Computed values

Sc4As3Se (Cmmm) / HSE / average DOS within approximately ±0.2 eV of the Fermi level 0.212 states/eV per atom
TaB2F8 (C2/m) / r²SCAN (remark: doubtful: a missing or small moment may come from starting with too little spin, or none) / average DOS within approximately ±0.4 eV of the Fermi level 0.425 states/eV per atom
InGaAlVAs4 (Pm), +2.4% uniaxial strain along [100] / r²SCAN0 / V/N 24.4 Å^3/atom
CdRb2F2Br2 (I4/mmm) / r²SCAN / lowest ω_opt(Γ) (< 0 if imaginary) 46.17 cm-1 / mean clamped-ion dielectric constant 2.732 / n_∞ (orientational average) 1.653 / refractive index difference n_e − n_o 0.080
PtCuAgZn (P4mm) / PET-MAD-S 1.6 (machine-learned potential) / V/N 14.4 Å^3/atom
InMn2Hf3 (Cmmm) / AM05 / lowest ω_opt(Γ) (< 0 if imaginary) 53.03 cm-1
CoNb (P2/m) / PET-OMat-S (machine-learned potential) / ΔH_f -0.05 eV atom⁻¹
AlCu2BSe4 (I-4), uniaxial strain ε = -3% along [001] / HSEsol / computed energy band gap 2.38 eV
TiGaSi (Cmcm) / HSE (remark: without LO-TO splitting) / maximum zone-center phonon frequency (no LO-TO splitting) 401 cm-1
chalcopyrite copper aluminium ditelluride, (100) in-plane biaxial strain of +3% / HSE / unit cell dimension c 12.37 angstrom / mass per unit volume 5.059 g/cm3 / average nearest-neighbour interatomic distance 2.637 angstrom / shortest bond length from Te to its first coordination sphere 2.631 angstrom / d_max from Te to its first coordination shell 2.656 angstrom / strain perpendicular to the (100) plane -3.322 % [observed: unstrained CuAlTe2 (chalcopyrite, I-42d): a = 5.964, c = 11.78 Å, density = 5.5 g/cm³]
RbAg5 (P6/mmm) / PET-MAD-S 1.6 (machine-learned potential) / V/N 22.7 Å^3/atom
ordered In0.625Al0.375Sb (R3m) / PET-MAD-S 1.6 (machine-learned potential) / lowest ω_opt(Γ) (< 0 if imaginary) 20.06 cm-1
Ir3V (P6_3/mmc) / r²SCAN / basal-plane resistivity due to electron-phonon scattering at 300 K 14.10 μΩ cm / c-axis electron-phonon resistivity at 300 K 9.342 μΩ cm / electron-phonon coupling constant λ 0.253 / electronic mean free path at T = 300 K 12.95 nm
Sc2MgSeS2Te (P1) / GGA-PBEsol / lowest ω_opt(Γ) (< 0 if imaginary) 53.81 cm-1 / mean clamped-ion dielectric constant 5.755 / n_∞ (orientational average) 2.399
LaLuIr4B4N2 (Cmmm) / PET-MAD-S 1.6 (machine-learned potential) / V/N 12.5 Å^3/atom
bromine(I) chloride (Cmcm) / HSE06+D3(BJ) (remark: doubtful: it relaxed to a cell whose proportions differ from the given one's by over 8%) / V/N 29.1 Å^3/atom
ordered LaNiGe0.5Si0.5 (P-6m2) / HSE / ΔH_f -0.74 eV atom⁻¹
BaLiAs (P-6m2) / GGA-PBEsol / computed minimum direct band gap 0.519 eV
AlNiCo2 (P4/mmm) / BEEF-vdW / total magnetic moment per atom 0.73 Bohr magnetons per atom
Zr2RuRh (Fm-3m) / LDA (VWN) / computed energy band gap 0.00 eV
nickel trialuminide (C2/m), uniaxial strain ε = -1% along [100] / r²SCAN / average DOS within approximately ±0.2 eV of the Fermi level 0.453 states/eV per atom / mean carrier speed at the Fermi energy 6.581 10⁵ m/s / strain-induced change in total energy 0.338 meV per atom / uniaxial normal stress (compression negative) -0.583 GPa
galena (lead monosulfide) (Fm-3m) / HSE / computed minimum direct band gap 0.793 eV [observed: smallest direct gap = 0.41 eV (rocksalt, 300 K, direct)]
InAl3N2As2 (P3m1), at 20 GPa / r²SCAN / lowest ω_opt(Γ) (< 0 if imaginary) 29.28 cm-1
Al3Ga4P3Sb4 (R3m) / r²SCAN+D4 / computed energy band gap 0.00 eV